Computed values

We ran r²SCAN+rVV10 on the reaction Al(CH3)2* → AlCH3* + CH3* (decomposition of an adsorbed fragment; the group's CH3 moves to a surface Ga atom that is two bonds from its site, and its Al atom bonds to a surface As atom that is bonded to its site) at a threefold atom at the trench's edge and the dimer atom that it bears (Ga-CH3 and As-Al(CH3)2) on GaAs (001) (beta2(2x4) reconstruction, otherwise clean) (cell cross-section 2.55 nm² parallel to the surface) (remark: this method missed its lab check on barriers; the surface rearranged as it relaxed) and found that its activation barrier is 1.05 eV and its reverse activation energy is 0.52 eV.
When an O atom (bonded to 1 In, 2 Ga and 1 Zn at 1.89 to 2.33 Å) in amorphous In-Ga-Zn oxide (In:Ga:Zn = 2:3:1) (defect-free, quenched sample 4) is calculated with LAK on r²SCAN geometries (remark: such values missed their lab check; a learned potential made the glass), the C_Q (e²qQ/h) of ¹⁷O is -2.68 MHz.
When H interstitial in amorphous In-Ga-Sn-O (In:Ga:Sn = 4:1:1) (155-atom model no. 6, EF = E_CBM, chemical potential from ½H2) is calculated with hybrid DFT (HSE06) (remark: a learned potential made the glass; not checked against measurements; includes a lasting rearrangement of the glass), the lowest formation energy over all sites for a hydroxyl next to two trapped electrons at charge -1 is -0.08 eV.
We ran RPBE//rev-vdW-DF2 on the reaction Rh(MeCp)(chd)* → Rh(cyclo[C(CH2)CHCHCHCH])(chd)* + H* on Rh(211) precovered with 7.9 NH per nm² (1.78 nm² cell, chd: 1,3-cyclohexadiene) (remark: it binds differently on the clean surface) and found that its ΔΔE_TS (covered − clean, each vs. gas phase) is 1.86 eV.
We ran PBEsol at r²SCAN's lattice on a hydrogen interstitial (H_i) in α-quartz germanium dioxide (charge +1, C1 symmetry, local vibrational mode: the highest of 3, mainly a stretch of O-H) (remark: rough, as the stretch pulls hard on its neighbours) and found that its harmonic vibrational wavenumber is 2866 cm-1.
We ran ωB97M-V//ωB97X-D3(BJ) on the gas-phase silylation Co(tmeda)Cl2 + SiH2Cl2 → Co(SiHCl2)(tmeda)Cl + HCl (tmeda: tetramethylethylenediamine) and found that its Eckart-barrier tunneling enhancement factor at the highest saddle point at 100 °C is 1.4, its Eckart-barrier tunneling enhancement factor at the highest saddle point at 200 °C is 1.2, its Eckart-barrier tunneling enhancement factor at the highest saddle point at 300 °C is 1.1 and its Eckart-barrier tunneling enhancement factor at the highest saddle point at 400 °C is 1.1.
When the reaction CH3OH* → CH3O* + H* on Mo(110) precovered with 2.3 (EtCp) per nm² (1.75 nm² cell) is calculated with rev-vdW-DF2 (remark: not checked against measurements), the ΔE_rxn (species adsorbed separately) is -1.48 eV.
We ran HSE06 on r²SCAN geometries on an O atom (bonded to 1 In, 1 Ga and 1 Zn; 2.93 Å from the defect) at an O vacancy holding one H (charge -1; as H on metal; the missing O was bonded to 2 In, 1 Ga and 1 Zn; nearest metals In at 1.8 Å, In at 2.2 Å, Ga at 2.4 Å, Zn at 2.8 Å and Zn at 3.4 Å) in amorphous oxide with a metal composition of In:Ga:Zn = 2:1:3 (remark: such values missed their lab check; a learned potential made the glass; it may ionize in a larger cell; metals trap two of the electrons, and in HSE06 such forms are almost never as stable as charge +1; includes a lasting rearrangement of the glass) and found that its C_Q (e²qQ/h) of ¹⁷O is 4.78 MHz.
We ran DD-r²SCAN + one-dimensional multiphonon theory with HSE06 coupling on a boron self-interstitial (B_i) in c-boron nitride (total magnetization (μB): 0 for q = +3, 1 for q = +2) (remark: one charge is never the lowest (negative U); one vibration describes it poorly; from an extrapolated curve; near or past the s-wave limit, so it only shows fast capture; such values missed their lab check badly, and real capture can be far faster) and found that its direct multiphonon electron capture cross-section at room temperature, charge state +3 is 2.8e-13 cm².
When the lithium–vacancy complex (LiMg–VO) in magnesium oxide (Fm-3m) (charge 0, spin 1/2, about C4v symmetry, nucleus: Li with 5 O at 1.98 to 2.16 Å, part of the defect, 4.46 Å from the atom with the most spin) is calculated with r²SCAN on HSE06 geometries, the ⁷Li isotropic hyperfine coupling constant is 2.36 MHz, the anisotropic ⁷Li hyperfine constant b (A∥ = a + 2b) is 1.73 MHz, the e²qQ/h for ⁷Li is -0.05 MHz and the spin density integrated over the atom's Voronoi cell is 0.074 electrons.
We ran RPBE on a single Au adatom on bare RuO2(110) (unreacted with the surface) (remark: the same calculation in r2SCAN+rVV10 missed its lab check; the slab's magnetism may be an artefact) and found that its −E_ads, relative to the free atom (positive for stable adsorption) is 1.15 eV.
When O on N's site with added H near the interface of Si3N4 on the polar faces of Al0.25Ga0.75N (4.1 Å into the Al0.25Ga0.75N from interface 1, the metal face, (0001), of Al0.25Ga0.75N against Si3N4) is calculated with hybrid DFT (HSE06) (remark: one site in one model; the passivant doesn't stay bonded at the defect), the total spin moment in charge state 0 is 0.00 Bohr magnetons.
We ran r²SCAN with HSE06 band edges + a polaron self-interaction correction on a zirconium-for-aluminum substitution (ZrAl) in ordered AlSb0.125As0.875 (F-43m) (ordered alloy, 16e, As×4 at 2.48 Å on average) (remark: such peaks were too low in GaN; this method missed its lab check on levels) and found that its PL band maximum ħω_max for radiative capture of a VBM hole in charge state 0 is 1.04 eV.
We ran rev-vdW-DF2 on the band of the Si-O stretch of O bonded to two Hf and Si (one mode per cell) at the reacting site after the step O-H* + SiMe3(NMe2) → O-SiMe3* + HNMe2 on (-111) facet of monoclinic HfO2 hydroxylated to 2.3 terminal and 2.3 bridging OH sites per nm² (cell covering 1.3 square nanometres) (remark: the product may have lower forms) and found that its average length of the stretching bonds is 1.677 angstrom.
When MoCl4/NH3 thermal ALD of Mo2N on Mo/N-terminated β-Mo2N(001) (doses: 10 Pa for 2 s then 100 Pa for 10 s, with 5 s purges) is calculated with a mean-field microkinetic model on RPBE//rev-vdW-DF2 (worse than guessing on published processes) (remark: this model missed its lab check; the model lacks some of a nitride's states, so a lack of growth may be false; saturation is unsure, as dense layers rebuild the surface; no growth of Mo2N; that may be false, as this functional puts deposition too far uphill), the net Mo growth per cycle at 400 °C is -0.044 atoms/nm² and the net N growth per cycle at 400 °C is 0.00 atoms/nm².
When an O atom (bonded to 3 In and 1 Ga; 2.73 Å from the defect) at two interstitial H from a split H2 (charge 0; as one H on metal and a hydroxyl; the metals nearest to either H are In at 1.9 Å, In at 2.4 Å, Ga at 2.4 Å, In at 2.5 Å and In at 2.9 Å) in amorphous oxide of In and Ga in the atomic ratio 3:1 is calculated with LAK on r²SCAN geometries (remark: such values missed their lab check; a learned potential made the glass), the C_Q (e²qQ/h) of ¹⁷O is -2.10 MHz.